Calculated properties

crystal	space group	system	theory	remark	result
rhombohedral BSe	R-3m	at a pressure of 4 GPa	r2SCAN+D4	-	average electron effective mass 0.32 m0
trigonal CuH6IrLi2	P-3m1	-	DFT-LDA	-	volume 9 A^3/atom
In2Al6As7P	P3m1	-	rSCAN	doubtful: it includes the strain energy of another functional's geometry	formation enthalpy -0.6 eV per atom
cubic MnS4Zr2	Fd-3m	spin-restricted	r²SCAN	-	near-Fermi-level density of states (DOS, window half-width ≈ 0.4 eV) 0.831 states/eV per atom
monoclinic Cd2H6Sr	C2/m	-	HSE	doubtful: the result may have an error that comes from the set-up or the analysis	mean first-shell distance at the H site 2.413 Å
orthorhombic Fe2Pd6V	Fmmm	-1% uniaxial strain parallel to [001]	GGA-PBEsol	doubtful	magnetization M 0.6 μB/atom
hexagonal AuCaSb	P6_3mc	-	LAK	doubtful: it includes the strain energy of another functional's geometry	formation enthalpy -0.8 eV per atom
SrCdSSe	R3m	-	GGA-PBEsol	-	static relative permittivity 19
Ti3Mo5	P4/mmm	-	PET-MAD-S 1.6 (machine-learned potential)	without LO-TO splitting	highest optical phonon frequency at Γ 264 1/cm
orthorhombic Mg3PbSe2Te2	Fmm2	-	r²SCAN	-	mass density 4.433 g/cm³; avg. NN distance rNN 2.682 Å; lattice parameter a 8.777 Å; b-axis lattice constant 9.708 Å; c 12.19 Å; average Mg-site bond length (6 nearest neighbors) 3.211 Å
tetragonal CoNb6Rh	P-4m2	-	MACE-MPA-0 (machine-learned potential)	without LO-TO splitting	highest optical phonon frequency at Γ 268 1/cm
hexagonal AgBi2CuO4	P-6m2	-	MACE-MPA-0 (machine-learned potential)	-	volume 18 A^3/atom